DFT results

We ran DFT-PBEsol on a sheet of GaSBr (+1% biaxial strain in its plane) and found that its directionally averaged hole effective mass (harmonic mean) is 0.444 m_e, its strain energy is 1.449 meV/atom and its average in-plane stress (tensile positive) is 0.913 N/m.
We ran rev-vdW-DF2 on ordered MgSn0.5Si0.5N2 in I-4 and found that its directionally averaged hole effective mass (harmonic mean) is 1.082 m_e.
We ran WC on YInAlN3 in P3m1 (biaxially strained by -3% in the (0001) plane) (remark: doubtful) and found that its directionally averaged hole effective mass (harmonic mean) is 0.643 m_e.
We ran DFT-PBEsol on LiNbO3 in C2/m (+1% biaxial strain in the (001) plane) and found that its directionally averaged hole effective mass (harmonic mean) is 1.492 m_e, its strain energy is 1.365 meV/atom and its mean in-plane stress σ_∥ (positive = tensile) is 2.399 GPa.
When CdZnS2 in Pm (+0.75% biaxial strain in the (001) plane) is calculated with PBE+D3(BJ), the directionally averaged hole effective mass (harmonic mean) is 0.363 m_e.
We ran PBE+D3(BJ) on Mo2SSe2Te in P21/m (+1.2% biaxial strain in the (001) plane) and found that its directionally averaged hole effective mass (harmonic mean) is 0.996 m_e, its strain energy is 3.434 meV/atom and its mean in-plane stress σ_∥ (positive = tensile) is 2.281 GPa.
When Hg11Ga4P4Cl16 in C2/m (+2% strain along [001], no Poisson relaxation) is calculated with r2SCAN+D4 (remark: doubtful), the directionally averaged hole effective mass (harmonic mean) is 2.274 m_e.
We ran PBE+D3 on In2GaAl3N6 in Cm (+1.5% biaxial strain in (001), no Poisson relaxation) (remark: doubtful) and found that its directionally averaged hole effective mass (harmonic mean) is 0.545 m_e.